Calculated properties

BaFe2Se4 (I4/m) | MACE-MPA-0 (machine-learned potential) (remark: not the ground state; without LO-TO splitting) | maximum zone-center phonon frequency (no LO-TO splitting): 351 cm⁻¹